Computed values

At the rVV10 level, Sc2I3 in C2/m shows an E_form of -1.31 eV per atom.
According to r²SCAN+rVV10, NiPdF6 in R-3 has a maximum local spin moment of 1.701 μB.
At the r²SCAN+rVV10 level, sulfur substituting for nitrogen in antiperovskite Cu3PdN (1 in 8) shows an energy of substitution of 1.28 eV.
According to LDA, a (010)-oriented film of IrY2Ge (about 8 Å thick (on the ordered crystal's own axes), with Ni for the outermost Ir) has a density of electronic states g(E) within roughly 0.2 eV on either side of the Fermi level of 0.664 states/eV per atom.
At the HSE06 level, InAgSeTe in Cc shows a calculated band gap of 0.97 eV.
According to r2SCAN, HgBeS2(100) surface in Pna21 (16.0 Å film) has an electron affinity χ of 4.21 eV.
At the r2SCAN level, a neutral Ba vacancy (next to 7 Zn) in Ba4AgZn3 in Pmm2 (32-atom cell, from the pure elements) shows a formation energy E_f of 1.47 eV.
At the PBEsol level, BiScCa2O6 in P21/c shows a calculated band gap of 2.16 eV.
At the SOGGA level, ZnZr4Hf(101) surface in P4/mmm (12.2 Å film) shows a density of electronic states g(E) within roughly 0.2 eV on either side of the Fermi level of 1.409 states/eV per atom.
According to PBEsol, Al3AuRu2(110) surface in P4/mmm (4.3 Å film) has a density of electronic states g(E) within roughly 0.2 eV on either side of the Fermi level of 0.923 states/eV per atom.
At the PET-MAD-S 1.6 (machine-learned potential) level, Hf8C4N in R-3m shows a mean atomic volume of 15.0 A^3/atom.
According to HISS, selenium substituting for tellurium in Sc3PTe in P21/m (1 in 6) has a density of electronic states g(E) within roughly 0.4 eV on either side of the Fermi level of 0.502 states/eV per atom.